| compound | symmetry | system | theory | rms displacement of Y along one axis at 298 K from a machine-learned potential [Å] |
|---|---|---|---|---|
| YCu$_3$Zn$_2$ | #191 | element: Y | PET-MAD, harmonic, on a structure that the potential relaxed and DFT didn't | 0.109 |